Relaxed structures from a DFT study of Fe on Ga's site next to Ge on Ga's site in GaN (P63mc)

They can include metastable forms, forms that only their symmetry keeps from distorting, and reference structures, such as a clean host or a free molecule. Many lattices were held, and may come from another functional. Learned potentials proposed many of the starting structures, and made any amorphous part.

A supercell with the defect (1 Fe, 76 Ga, 1 Ge and 78 N atoms, net moment 4 μB), relaxed in HSE06:
156
Lattice="11.1438 -2.7574 5.1846 -1.592 -8.2721 10.3692 6.3679 -5.5148 -10.3692" pbc="T T T"
N 7.965 -6.44 -8.411
Ga 6.371 -7.349 -7.781
N 9.559 -7.356 -5.822
N 6.368 -7.349 -5.826
N 12.76 -7.318 -5.802
N 4.76 -4.599 -5.822
Ga 6.372 -9.188 -5.19
Ga 4.775 -6.435 -5.183
Ga 7.959 -6.435 -5.182
Ga 11.121 -6.419 -5.176
N 6.375 -9.188 -3.244
N 9.554 -9.191 -3.23
N 12.736 -9.191 -3.233
N 15.915 -9.193 -3.234
N 4.774 -6.438 -3.229
N 7.961 -6.435 -3.228
N 11.141 -6.432 -3.229
N 3.182 -3.677 -3.229
N 6.365 -3.68 -3.237
Ga 4.779 -10.097 -2.592
Ga 7.957 -10.113 -2.591
Ga 11.14 -10.114 -2.59
Ga 14.331 -10.114 -2.592
Ga 6.368 -7.356 -2.59
Ga 9.546 -7.356 -2.588
Ga 12.721 -7.361 -2.596
Ga 15.951 -7.359 -2.595
Ga 4.776 -4.598 -2.594
Ga 7.957 -4.595 -2.595
N 6.446 -12.915 -0.657
N 4.768 -10.022 -0.68
N 12.74 -7.348 -0.651
N 7.962 -10.11 -0.639
N 11.147 -10.108 -0.637
N 14.327 -10.111 -0.641
N 9.556 -7.352 -0.636
N 3.162 -7.348 -0.639
N 6.377 -7.342 -0.638
N 4.778 -4.604 -0.638
N 7.963 -4.591 -0.638
N 11.145 -4.594 -0.638
N 3.194 -1.858 -0.635
Ga 7.963 -11.959 -0.004
Fe 4.803 -11.925 -0.014
Ga 11.152 -11.948 0
Ga 14.33 -11.949 -0.005
Ga 3.208 -9.186 0.002
Ga 6.359 -9.192 -0.008
Ga 9.548 -9.193 -0.001
Ga 12.738 -9.189 -0.003
Ga 4.775 -6.443 -0.006
Ga 7.962 -6.43 0
Ga 11.144 -6.432 0
Ga 14.328 -6.434 0.007
Ga 3.187 -3.684 -0.001
Ga 6.367 -3.68 -0.003
Ga 1.604 -0.915 -0.002
N 14.316 -11.946 1.948
N 9.554 -14.708 1.959
N 4.782 -11.957 2.039
N 7.966 -11.95 1.957
N 11.148 -11.949 1.962
N 3.185 -9.193 1.952
N 6.368 -9.191 1.952
N 9.552 -9.191 1.955
N 12.734 -9.186 1.951
N 1.59 -6.434 1.955
N 4.776 -6.436 1.952
N 7.96 -6.433 1.955
N 11.143 -6.432 1.952
N 3.186 -3.681 1.955
N 6.369 -3.674 1.961
N 9.551 -3.674 1.954
Ga 6.366 -12.866 2.598
Ga 9.548 -12.865 2.589
Ga 12.737 -12.874 2.569
Ga 4.784 -10.128 2.593
Ga 7.956 -10.113 2.587
Ga 11.144 -10.107 2.588
Ga 14.324 -10.11 2.592
Ga 3.185 -7.353 2.591
Ga 6.368 -7.358 2.589
Ga 9.552 -7.353 2.59
Ga 12.734 -7.349 2.594
Ga 1.591 -4.594 2.589
Ga 4.775 -4.599 2.588
Ga 7.963 -4.598 2.592
Ga 11.147 -4.59 2.59
Ga 3.181 -1.842 2.589
Ga 6.37 -1.834 2.57
N 14.186 -15.626 4.532
N 9.55 -12.866 4.548
N 1.594 -10.117 4.531
N 7.96 -10.109 4.546
N 11.148 -10.122 4.545
N 6.367 -7.354 4.545
N 9.555 -7.355 4.545
N 3.185 -7.35 4.543
N 12.728 -7.347 4.548
N 1.595 -4.594 4.542
N 4.781 -4.586 4.545
N 7.955 -4.606 4.547
N 11.135 -4.579 4.545
N 6.376 -12.874 4.562
N 12.727 -12.934 4.566
N 4.775 -10.102 4.558
Ge 12.727 -14.718 5.175
Ga 4.773 -11.949 5.169
Ga 7.954 -11.944 5.188
Ga 11.127 -11.948 5.191
Ga 3.185 -9.189 5.184
Ga 6.366 -9.191 5.186
Ga 9.551 -9.193 5.182
Ga 12.729 -9.183 5.187
Ga 1.593 -6.432 5.184
Ga 4.777 -6.434 5.182
Ga 7.959 -6.443 5.183
Ga 11.139 -6.422 5.183
Ga 3.183 -3.678 5.187
Ga 6.374 -3.693 5.188
Ga 9.541 -3.671 5.185
N 12.73 -14.708 7.067
N 11.143 -11.95 7.138
N 7.961 -11.947 7.142
N 3.18 -9.19 7.139
N 6.368 -9.192 7.142
N 9.553 -9.192 7.136
N 1.596 -6.431 7.131
N 4.777 -6.433 7.136
N 7.96 -6.436 7.138
N 11.142 -6.432 7.137
Ga 9.547 -12.864 7.782
Ga 12.741 -12.852 7.77
Ga 1.59 -10.11 7.783
Ga 4.772 -10.113 7.77
Ga 7.961 -10.108 7.778
Ga 11.143 -10.106 7.779
Ga 0.009 -7.358 7.794
Ga 3.182 -7.351 7.78
Ga 6.367 -7.353 7.774
Ga 9.553 -7.353 7.777
N 4.776 -10.115 9.728
N 7.964 -10.108 9.732
N 11.145 -10.111 9.73
N 3.208 -7.353 9.734
N 6.373 -7.352 9.727
N 9.555 -7.354 9.731
Ga 7.961 -11.946 10.369
Ga 11.146 -11.949 10.367
Ga 3.183 -9.192 10.364
Ga 6.367 -9.192 10.352
Ga 9.555 -9.191 10.379
N 11.146 -11.954 12.313
N 6.36 -9.188 12.307
N 9.549 -9.193 12.334
Ga 7.949 -10.107 12.954
